DFT results

| compound | case | method | remark | result |
|---|---|---|---|---|
| α-cristobalite SiO2(101) with 4.9 Q3 silanols (single Si-OH) per nm² | reaction O-Ta(NMe2)4* + H2O → O-Ta(NMe2)3(OH)* + HNMe2 (co-reactant's ligand exchange; following O-H* + Ta(NMe2)5 → O-Ta(NMe2)4* + HNMe2; the grafted Ta is bonded to one O of the surface), in-plane supercell area 1.63 nm² | ωB97M-V//r²SCAN+rVV10 | r2SCAN+rVV10 missed its lab check on barriers | activation barrier (from the adsorbed state) 0.34 eV; transition-state energy (relative to the separated reactants) -0.31 eV; reverse barrier (from the adsorbed products) 1.14 eV; overall barrier (largest rise from any state to a later one, desorption included) 1.05 eV |
| a-InGaZnO (In:Ga:Zn = 5:1:3) | O atom (neighbours Ga at 1.82 Å (which has 4 O), Zn at 1.95 Å (5 O), Zn at 2.00 Å (4 O)), pristine, quenched model 4, 1 eV broadening, energies calibrated against the measured ZnO peak | r²SCAN with a full core hole | not checked against measurements; a learned potential made the glass | peak cross-section of the O K-edge absorption (1st of 3 peaks) 0.82 Mb; peak cross-section of the O K-edge absorption (2nd of 3 peaks) 1.05 Mb; peak cross-section of the O K-edge absorption (3rd of 3 peaks) 0.45 Mb |
| amorphous In-Ga-Zn oxide (In:Ga:Zn = 2:2:1) | O atom (neighbours Zn at 1.97 Å (which has 4 O), In at 2.10 Å (5 O), In at 2.15 Å (5 O), In at 2.55 Å (6 O); 3.25 Å from the defect) at interstitial H (charge -1; as H on metal; nearest metals Ga at 1.6 Å, In at 2.7 Å, Zn at 2.8 Å, In at 3.1 Å and Ga at 3.5 Å) | LAK on r²SCAN geometries | such values missed their lab check; a learned potential made the glass; usually not the lowest form at this charge; includes a lasting rearrangement of the glass | quadrupole coupling C_Q of ¹⁷O 3.09 MHz; field-gradient asymmetry η 0.58 |
| V_O in low-density a-InGaZnO4 (5.53 g/cm³) | Fermi energy at EC, chemical potential set by ½O2 | HSE | a learned potential made the glass; not checked against measurements; some of its traps are shallow in r2SCAN, and may ionise in a larger cell | standard deviation over sites of the formation energy (charge 0) 0.45 eV |